{"formula": "InGaZnO₄ (amorphous)", "case": "O atom (of a hydroxyl; neighbours Zn at 1.94 Å (which has 4 O), In at 2.14 Å (6 O), Zn at 2.14 Å (5 O); H at 0.986 Å; 0.99 Å from the defect) at interstitial H (charge +1; as a hydroxyl; nearest metals In at 2.4 Å, Zn at 2.5 Å, Zn at 2.6 Å, In at 2.6 Å and Ga at 2.7 Å), 1 eV broadening, energy scale calibrated to ZnO's measured peak", "xc": "r2SCAN with a full core hole", "remark": "not checked against measurements; a learned potential made the glass", "absolute height of the 1st of 2 peaks in the oxygen K-edge absorption spectrum [Mb]": 0.88, "absolute height of the 2nd of 2 peaks in the oxygen K-edge absorption spectrum [Mb]": 1.91}